Calculated properties

α-cristobalite SiO2(101) with 4.9 single silanols per nm², C atom (in a molecule with no bond to the surface; bonded to 3 H and C) of intact adsorbed SiMe3(OEt), coverage 0.61 per nm² / r2SCAN ΔSCF on r2SCAN+rVV10 geometries (remark: its lab check passed, but had no case like this) / C 1s binding energy (referenced to the vacuum level of the adsorbate-free surface, calibrated to one measured line) 290.50 eV